DFT results

hexagonal InN by PET-OMAD-S (machine-learned potential) -> lowest Γ-point phonon frequency excluding acoustic modes (imaginary reported as negative) 78.02 cm^-1
Zr3Sc5Si8 (C2) by SevenNet-0 (machine-learned potential) -> lowest Γ-point phonon frequency excluding acoustic modes (imaginary reported as negative) 86.93 cm^-1
fluorite-type NiSi2 by optB88-vdW -> lowest Γ-point phonon frequency excluding acoustic modes (imaginary reported as negative) 284.2 cm^-1
2H-WSe2 (P63/mmc) by GFN1-xTB (tight binding) -> lowest Γ-point phonon frequency excluding acoustic modes (imaginary reported as negative) 23.65 cm^-1
orthorhombic MgCd3Se4 (Amm2) by PBE -> lowest Γ-point phonon frequency excluding acoustic modes (imaginary reported as negative) 32.35 cm^-1
tetragonal InAlPSb (P-4m2), -2% uniaxial strain parallel to [100] by PBEsol -> lowest Γ-point phonon frequency excluding acoustic modes (imaginary reported as negative) 41.17 cm^-1
cubic GaSc3N4 (P-43m) by revPBE -> lowest Γ-point phonon frequency excluding acoustic modes (imaginary reported as negative) 194.6 cm^-1
monoclinic In2Al4N3As3 (Cm) by MACE-MPA-0 (machine-learned potential) -> lowest Γ-point phonon frequency excluding acoustic modes (imaginary reported as negative) 65.94 cm^-1
cadmoselite (CdSe) by PBE -> lowest Γ-point phonon frequency excluding acoustic modes (imaginary reported as negative) 34.67 cm^-1
trigonal Al3SbAs2 (P3m1) by PET-OMAD-S (machine-learned potential) -> lowest Γ-point phonon frequency excluding acoustic modes (imaginary reported as negative) 53.13 cm^-1
monoclinic In4GeO8 (C2/m) by MACE-MPA-0 (machine-learned potential) -> lowest Γ-point phonon frequency excluding acoustic modes (imaginary reported as negative) -49.43 cm^-1
tetragonal Si2CGe (I-42d), ε_biax = -0.75% in the (100) plane by PBEsol -> lowest Γ-point phonon frequency excluding acoustic modes (imaginary reported as negative) 142.7 cm^-1
cubic Ge2Ta2O7 (Fd-3m) by MACE-MPA-0 (machine-learned potential) -> lowest Γ-point phonon frequency excluding acoustic modes (imaginary reported as negative) -310.0 cm^-1
monoclinic GeSi3 (P2/m) by GFN1-xTB (tight binding) -> lowest Γ-point phonon frequency excluding acoustic modes (imaginary reported as negative) 67.76 cm^-1
cubic Ag2VNbO6 (Fm-3m) by SevenNet-0 (machine-learned potential) -> lowest Γ-point phonon frequency excluding acoustic modes (imaginary reported as negative) -224.6 cm^-1
Cd2Hg2S3Se (P3m1) by MACE-MPA-0 (machine-learned potential) -> lowest Γ-point phonon frequency excluding acoustic modes (imaginary reported as negative) 20.00 cm^-1